{"compound": "AgZnInF6", "space_group": "P-31c", "method": "r²SCAN", "electronic part of the relative permittivity (ε_el)": 2.42, "ε_ion": 4.05, "refractive index (RI)": 1.56, "birefringence Δn": 0.043, "R (below E_g)": 0.047, "electronic polarisability [Å³ per formula unit]": 10.1}